Simulation summary

Sr3Pt3Zn2 (Cmcm) | r²SCAN | enthalpy of formation -0.8 eV/atom
YPtAl (Pnma) | r²SCAN | enthalpy of formation -1.2 eV/atom
YBi2O4Br (P4/mmm) | r2SCAN+rVV10 | enthalpy of formation -2.2 eV/atom
Ti3NiC (Cmcm) | r²SCAN | enthalpy of formation -0.6 eV/atom
Sc3HfN4 (Cmmm) | r²SCAN | enthalpy of formation -2.2 eV/atom
IrO3 (R-3c) | r²SCAN | enthalpy of formation -0.6 eV/atom
Cu23VO24 (P-1) | r2SCAN+U | enthalpy of formation -0.9 eV/atom
ZrMo2O8 (C2/m) | rev-vdW-DF2 | enthalpy of formation -2.5 eV/atom
Yb2Zn17 (R-3m) | r²SCAN | enthalpy of formation -0.2 eV/atom
CsCl-type MnHg (Pm-3m) | r²SCAN | enthalpy of formation 0.0 eV/atom [measured: formation enthalpy = -1 kcal/mol]
pyrochlore Hg2Ta2O7 | HSE06 | enthalpy of formation -2.0 eV/atom
Hf2NbPb (P4/mmm) | r²SCAN | enthalpy of formation -0.1 eV/atom
BaHfN2 (P4/nmm) | r2SCANh | enthalpy of formation -1.6 eV/atom
K2LiFeO3 (Cmme) | r2SCAN+U | enthalpy of formation -1.7 eV/atom
Y6IrO12 (R-3) | r²SCAN | enthalpy of formation -3.3 eV/atom
CdAlBiTe (Pmn2_1) | r2SCAN+rVV10 | enthalpy of formation -0.2 eV/atom
MgIr2O6 (P42/mnm) | r²SCAN | enthalpy of formation -1.3 eV/atom
Ti6PtSb (Pm-3) | PBEsol | enthalpy of formation -0.6 eV/atom
Nb4AlSnC2 (P-6m2) | r²SCAN | enthalpy of formation -0.5 eV/atom
ZrZn2Sn (P4/mmm) | r²SCAN | enthalpy of formation -0.3 eV/atom
BaGdCl5 (C2/c) | r2SCAN+rVV10 | enthalpy of formation -2.9 eV/atom
AgInSiSe4 (I-4) | r2SCAN+rVV10 | enthalpy of formation -0.5 eV/atom
HgP (C2/m) | rev-vdW-DF2 | enthalpy of formation 0.1 eV/atom
Nb2S3 (P21/m) | r²SCAN | enthalpy of formation -1.3 eV/atom